Calculations on Ta(NMe2)5 adsorbed on amorphous Al2O3 with 7.2 F per nm² (intact molecule, surface coverage 0.45 nm^-2) with r2SCAN+rVV10 (remark: partly dissociated, with a bond stretched by over 18%; one small patch, and a learned potential made the glass; the surface is metastable, as it has a lower form; a bond of the surface opens) yield a surface distortion energy of 2.09 eV, an adsorbate contribution to the deformation energy of 1.58 eV, a ΔE$_{int}$ of the deformed adsorbate and slab of -5.80 eV and a nonlocal vdW term of the adsorption energy of -0.79 eV. Calculations on an N dangling bond (back-bonded to two Si) near the SiO$_{2}$/Si$_{3}$N$_{4}$ interface (at a depth of 6.0 Å in amorphous Si$_{3}$N$_{4}$ from interface 2) with TASK (remark: one site in one model; the same calculation in HSE06 missed its lab check) yield a disproportionation energy U_eff for 2 D^q → D^(q+1) + D^(q−1), q = 0 of 1.52 eV. Calculations on the reaction O-H* + (O)2Zr(C5H5)(NMe2)* → (O)3Zr(C5H5)* + HNMe2 (later ligand exchange; following O-H* + ZrCp(NMe2)3 → O-Zr(C5H5)(NMe2)2* + HNMe2 and then O-H* + O-Zr(C5H5)(NMe2)2* → (O)2Zr(C5H5)(NMe2)* + HNMe2; the grafted Zr is bonded to three O of the surface) on hydroxylated m-ZrO$_{2}$(-111) (4.5 bridging OH nm⁻²) (1.33 nm² supercell) with transition-state theory on RPBE//r2SCAN+rVV10 (remark: r2SCAN+rVV10 missed its lab check on barriers; the products lie above the transition state) yield a log10 of the rate coefficient for crossing the barrier, in s⁻¹, at 100 °C of 0.6, a log10 of the rate coefficient for crossing the barrier, in s⁻¹, at 200 °C of 3.1, a log10 of the rate coefficient for crossing the barrier, in s⁻¹, at 300 °C of 4.8 and a log10 of the rate coefficient for crossing the barrier, in s⁻¹, at 400 °C of 6.0. Calculations on an O vacancy holding one H (charge 0; as H on metal; the missing O was bonded to 1 Ga and 2 Zn; nearest metals Ga at 1.7 Å, Zn at 1.8 Å, Zn at 2.2 Å, Zn at 2.6 Å and Ga at 3.2 Å) in amorphous phase of In-Ga-Zn-O with 1:3:6 cation stoichiometry with HSE06 (remark: not checked against measurements; a learned potential made the glass) yield an excess energy over the mean of the next higher and next lower charge states (positive means never the ground state) of 0.76 eV.